Calculated properties

Crystal; Space group; Case; Functional; Remark; Result
ordered Hf0.5Zr0.5O2; Pc, monoclinic; silicon substitutional on hafnium next to a nitrogen substitutional on oxygen, ordered alloy, lowest-energy configuration for each charge state; r²SCAN; not checked against measurements; "relaxation volume (charge +3, Fermi level at the valence band top) -1.5 Å³; relaxation volume (charge +3, Fermi level at the conduction band bottom) 4.8 Å³; slope of the formation energy with tensile biaxial strain in the (001) plane (charge +3, Fermi level at the valence band top) -55 meV/%; slope of the formation energy with tensile strain under uniaxial stress along [100] (charge +3, Fermi level at the valence band top) -25 meV/%"
(2×1) Si(100) with H on every dimer atom, one each; -; "etch step (*Si)2SiF2 + HF(g) + H2O(g) → (*Si)SiF3 + *SiH + H2O(g) (HF breaking the Si-Si back bond, with H2O as the proton's relay; once the site has reacted with 1 HF), cell area 1.18 nm²"; ωB97M-V//r²SCAN+rVV10 with a CCSD(T) cluster correction; not checked against measurements; "co-adsorption energy of both molecules before reaction (negative if bound) -0.75 eV; reaction energy (from the separated reactants to the separated products) -1.27 eV; reaction energy (from the separated reactants to the adsorbed products, before desorption) -1.40 eV; desorption energy of the gaseous product 0.13 eV"
Co-doped Ru(0001)/bcc Ta(110) coincidence interface; -; most stable site, 1 solute atom per 0.76 nm² of interface area, commensurate at 6:5 surface cells, rotation 19.5°, ε(Ta) = 0.2% and -1.8%; r²SCAN; an idealized interface, with no sites tried inside the Ta; "shortest Co-Ta distance from the solute 2.48 Å; shortest Co-Ru distance from the solute 2.51 Å; Bader charge of the Co solute 0.00 e; Hirshfeld magnetic moment of the Co solute 1.58 μB; Voronoi volume of the Co solute 14.0 Å³"
antifluorite dirhodium phosphide; -; -; GGA-PBEsol; not checked against measurements; "Fermi surface area summed over both spins 32.1 Å⁻²; mean Fermi velocity 9.00 ×10⁵ m/s; density of states at the Fermi level 0.307 states/(eV atom)"
AlMe2Cl adsorbed on chlorinated α-Al2O3(0001), with 5.1 terminal Cl and 5.1 bridging OH per nm²; -; 0.73 intact molecules per nm²; r²SCAN+rVV10; "not checked against measurements; counts from the monomer, though the vapour can be largely dimers"; adsorption energy (negative if bound) -0.80 eV
amorphous InGaZnO4 cooled from the melt at 270 K/ps; -; "O atom (bonded to 1 In, 1 Ga and 1 Zn; 2.83 Å from the defect) at an O vacancy (charge +2; the missing O was bonded to 2 In and 1 Zn; nearest metals Zn at 2.0 Å, In at 2.5 Å, In at 2.6 Å, Zn at 2.8 Å and Zn at 3.0 Å)"; r²SCAN; "not checked against measurements; a learned potential made the glass; includes a lasting rearrangement of the glass; without the cell's charged background, about 0.2 eV higher per unit of positive charge; with the core hole its sign may differ"; "initial-state O 1s binding-energy shift (relative to its element's mean in the defect-free film) -0.16 eV; initial-state O 1s binding-energy shift (relative to the same atom without the defect) 0.15 eV"
cleavage of the SiH3–vinyl bond upon electron attachment to the isolated molecule to give SiH3 and the C2H3⁻ anion; -; -; PBE0-D3(BJ)//ωB97X-D3(BJ); not checked against measurements; thermochemical threshold energy at 0 K 3.41 eV
gadolinium-doped Hf0.5Zr0.5O2, antipolar orthorhombic phase (Pbca), 6.25% of cation sites doped, 1.56% of oxygen sites vacant as compensation; -; on a (001) polar-phase template at +1% epitaxial strain, in its own energetically favored orientation, one Hf15Zr15Gd2O63 quasirandom configuration; LDA; not checked against measurements; "shortest edge of the pseudocubic cell 4.954 Å; middle edge of the pseudocubic cell 5.065 Å; longest edge of the pseudocubic cell 5.265 Å"